Computed values

P21/m TiS3(001) on P21/c As2Se3(010) / r²SCAN+rVV10 with HSE06 band edges / VBM of TiS<sub>3</sub> relative to As<sub>2</sub>Se<sub>3</sub> -0.26 eV / CBM of TiS<sub>3</sub> relative to As<sub>2</sub>Se<sub>3</sub> -1.13 eV
InSb (110)/orthorhombic SrZrO<sub>3</sub> (001) heterointerface / r²SCAN+rVV10 with HSE06 band edges / VBM of InSb relative to SrZrO<sub>3</sub> 3.48 eV / CBM of InSb relative to SrZrO<sub>3</sub> -1.74 eV
CuAu(101) on CaMoO4(112) (scheelite structure) / r²SCAN+rVV10 with HSE06 band edges / Schottky barrier to the conduction band 1.00 eV
CaTiO3/PbTi0.5Ge0.5O3 on PbTi0.5Ge0.5O3(001) / a dielectric-dependent hybrid + SOC / VBM of CaTiO<sub>3</sub> relative to PbTi<sub>0.5</sub>Ge<sub>0.5</sub>O<sub>3</sub> -0.907 eV / calculated band gap E<sub>g</sub> of CaTiO<sub>3</sub> 3.861 eV / calculated band gap E<sub>g</sub> of PbTi<sub>0.5</sub>Ge<sub>0.5</sub>O<sub>3</sub> 3.337 eV
Cr (110) deposited on tungsten carbide-structured MoC (10−10) / r²SCAN+rVV10 / ideal work of separation 5.40 J/m² / interfacial work of adhesion (bounded above by 2γ of the metal) 5.40 J/m² / contact angle (CA) 44 degrees / interface spacing 1.56 Å
MgWO<sub>4</sub> (11-1)/InTaO<sub>4</sub> (11-1) heterointerface / r²SCAN+rVV10 with HSE06 band edges / VBM of MgWO<sub>4</sub> relative to InTaO<sub>4</sub> -0.28 eV / CBM of MgWO<sub>4</sub> relative to InTaO<sub>4</sub> -0.82 eV
NiAl (110) deposited on V-terminated A15-structured V<sub>3</sub>Si (111) / r²SCAN+rVV10 / ideal work of separation 3.37 J/m² / interfacial work of adhesion (bounded above by 2γ of the metal) 3.37 J/m² / contact angle (CA) 47 degrees / interface spacing 1.81 Å
monoclinic Al<sub>2</sub>O<sub>3</sub> (100)/AlSb (110) / r²SCAN+rVV10 / ideal work of separation 0.22 J/m² / shortest interatomic distance across the interface 3.35 Å / interfacial dipole energy 0.08 eV